Computed values

aluminum nitride (No. 186), (0001) Shockley partial with b = 1/3⟨1-100⟩ and 30° character, Burgers vector 1/3⟨1-100⟩, line along ⟨11-20⟩, glide plane (0001), core structure: shuffle set, without the glide set's core column, dipole array with cores 14 Å apart; dielectric-dependent r²SCAN hybrid on r²SCAN geometries (remark: the same calculation in HSE06 missed its lab check); highest filled level above the bulk valence band (over both cores, with a bulk gap of 6.64 eV): 1.43 eV; lowest empty level above the bulk valence band (over both cores, with a bulk gap of 6.64 eV): 3.31 eV
OH-terminated amorphous SiO2 (4.1 OH nm⁻²), band of the torsion of OH bonded to Si (one mode per cell) at the reacting site before the step O-H* + O-Hf(NEtMe)3* → (O)2Hf(NEtMe)2* + HNEtMe (earlier: Hf(NEtMe)4 binds at O-H and loses NEtMe as HNEtMe), lateral cell size 1.5 nm²; r²SCAN+rVV10 (remark: such values missed their lab check in r2SCAN+rVV10; one small patch, and a learned potential made the glass); harmonic wavenumber: 847 cm-1; harmonic wavenumber with D in place of H: 610 cm-1
hydroxylated m-HfO2(-111) slab with 2.3 singly coordinated and 2.3 bridge-bonded OH groups per nm² of surface, O atom (in ClMoO2; bonded to Mo, and to Hf of the surface; one of 2 alike) of the adsorbed product of the step O-H* + MoO2Cl2 → O-MoO2Cl* + HCl, adsorbed at an areal density of 0.76/nm²; PBEsol ΔSCF on r²SCAN+rVV10 geometries (remark: its lab check passed, but had no case like this; the product may have lower forms); core-level O 1s binding energy (from the vacuum level of the adsorbate-free surface, calibrated to one measured line): 536.04 eV; core-level O 1s binding-energy shift (relative to the substrate's own line): 0.69 eV
polar orthorhombic (Pca21) ZrO2 with La on 6.25% of the cation sites and Nb on 6.25% of the cation sites, stress-free, one Zr28La2Nb2O64 SQS, homogeneous ferroelectric reversal along the tetragonal-mediated path; r²SCAN+rVV10; volume per cation site (at the transition state): 34.67 Å³; theoretical band gap (at the transition state): 3.76 eV
alpha-aluminum oxide, vacancy–N defect pair (VO–NO), charge -1, atom: Al with 4 O at 1.86 to 2.02 Å and 1 N at 1.88 Å, 1.9 Å from the defect; PBEsol ΔSCF on r²SCAN geometries (remark: such values missed their lab check, which had only other elements); core-level Al 2p binding-energy shift (relative to the perfect crystal): -1.21 eV
bare zinc-blende ZnS(110), surface Zn atom (bonded to 4 S; 2.0 Å below the surface's top heavy atom; one of 6 alike); r²SCAN on r²SCAN+rVV10 geometries; Bader charge of Zn (ground state): 0.93 e; Bader charge of Zn (with the core hole, counting its charge): 1.42 e
bare Ru(0001) slab, surface Ru atom (bonded to 9 Ru, and to I of the adsorbate; level with the adsorbate-free surface's top heavy atom) beside intact adsorbed HI, adsorbed at an areal density of 0.99/nm²; r²SCAN ΔSCF on r²SCAN+rVV10 geometries (remark: its lab check passed, but had no case like this; at best metastable, as a reacted form is lower); core-level Ru 3d5/2 binding energy (from the Fermi level, calibrated to one measured line): 279.69 eV; core-level Ru 3d5/2 binding-energy shift (relative to the substrate's own line): -0.31 eV; initial-state part of the Ru 3d5/2 shift (relative to the substrate's own line): -0.29 eV; final-state (screening) part of the Ru 3d5/2 shift (relative to the substrate's own line): -0.02 eV
P42/nmc tetragonal HfO2, Ca on 9.38% of cation sites, compensating O vacancies on 4.69% of O sites, no applied stress, one SQS realization with cell contents Hf29Ca3O61; DFT (PBEsol) (remark: the same calculation in r2SCAN+rVV10 missed its lab check; the tetragonal cell is distorted, and is tetragonal only on average; the cell is held, and may deform if free; nearer to cubic than to tetragonal); mean static permittivity (at fixed strain): 25.1; lowest principal static permittivity (at fixed strain): 21.6; middle principal static permittivity (at fixed strain): 25.6; highest principal static permittivity (at fixed strain): 27.9
loss of CHF2⁺ from gaseous CHF2CF2CH2F⁺ to leave neutral CH2FCF2, parent molecule: 1,1,2,2,3-pentafluoropropane; ωB97M-V//ωB97X-D3(BJ) (remark: not checked against measurements); dissociation energy at 0 K: 1.36 eV
4H-SiC (P63mc), Be on Si's site, 4H polytype, hexagonal (h) Si site, charge -2, no free-carrier scattering, 1e20 defects/cm³, averaged over directions; r²SCAN + T-matrix and Boltzmann transport (remark: this method missed its lab check on dopants that give free carriers; the defect's scattering is probably a little low; the change in the bonds probably reaches beyond the atoms calculated); reduction of the lattice thermal conductivity at 300 K: 21 %; added thermal resistivity at 300 K: 0.61 m K/kW
Cl-Si(111) surface, reaction GeH4(g) + Cl* → GeH3* + HCl(g) (exchange with a surface group; the two bonds swap partners) at a surface Si atom, periodic cell with a 1.15 nm² cross section; HSE06-D3(BJ)//r²SCAN+rVV10 with a ωB97M-V cluster correction (remark: not checked against measurements); activation barrier (from the adsorbed state): 3.42 eV; transition-state energy (relative to the separated reactants): 3.25 eV; reverse barrier (from the adsorbed products): 2.93 eV; overall barrier (largest rise from any state to a later one, desorption included): 3.42 eV
the reaction CH3CH(CH3)NC(CH3)NC(CH2)CH3* + O* → CH3CH(CH2)NC(CH3)NC(CH2)CH3* + OH* on Cu(111); RPBE//rev-vdW-DF2 (remark: not checked against measurements); reaction energy (each species adsorbed separately): 0.38 eV
hafnon (hafnium silicate), Ge on the Hf site (GeHf), charge -1, spin 1/2, about C2v symmetry, nucleus: O with 1 Si at 1.62 Å, 1 Ge at 2.17 Å and 1 Hf at 2.18 Å, 2.17 Å from the atom with the most spin, mean of 2 alike; HSE06 hybrid DFT (remark: this charge is never the stable one); net p spin on the atom (in its PAW sphere): 0.062 electrons
amorphous In-Ga-Zn-O (In:Ga:Zn = 1:3:6), Zn atom (bonded to 4 O; 2.40 Å from the defect) at interstitial H (charge -1; as a hydroxyl; nearest metals Zn at 2.4 Å, Zn at 2.5 Å, Ga at 2.8 Å, Ga at 2.9 Å and Zn at 2.9 Å); LAK on r²SCAN geometries (remark: such values missed their lab check; a learned potential made the glass; it may ionize in a larger cell; metals trap two of the electrons, and in HSE06 such forms are almost never as stable as charge +1); quadrupole coupling C_Q of ⁶⁷Zn: -18.0 MHz
acid dissociation [Zn(HO2)(H2O)5]⁺(aq) ⇌ [Zn(HO2)(OH)(H2O)3](aq) + H2O + H⁺(aq), ligand, in any protonation state: peroxide; DLPNO-CCSD(T)/CBS//B3LYP-D4 plus ωB97M-V/SMD solvation with no outer waters and a literature proton hydration energy (remark: the same calculation in ωB97M-V/SMD missed its lab check; the method's mean absolute error on like measurements is 4.4 log units); pKa at 25 °C: 7.8
SiICH2CHCH2* ⟶ SiCH2CHCH2* + I* at the Si-terminated (011) facet of RhSi (MnP structure type, lattice constants b < a < c); harmonic transition-state theory on RPBE//rev-vdW-DF2; log10 of the forward rate constant in s⁻¹ (200 °C): 10.5; log10 of the forward rate constant in s⁻¹ (300 °C): 10.9; log10 of the forward rate constant in s⁻¹ (400 °C): 11.2; log10 of the backward rate constant in s⁻¹ (300 °C, per site at unit coverages): 8.7